formula; system; functional; remark; thermodynamic transition level ε(0/-2) relative to the valence band maximum of amorphous In3GaZn2O8 [eV]; trap level (0/-2) below EC of a-In3GaZn2O8 [eV]; thermodynamic transition level ε(0/-2) relative to the valence band maximum of amorphous HfO2 [eV]; trap level (0/-2) below EC of a-HfO2 [eV]
O interstitial near the amorphous HfO2/amorphous In3GaZn2O8 interface; in amorphous HfO2, 5.1 Å away from interface 1, relaxed coordination 2 × Hf + 1 × O in charge state 0 and 3 × Hf in charge state -2; HSE06; "one site in one model; this method missed its lab check"; 1.15; 1.12; 1.61; 3.94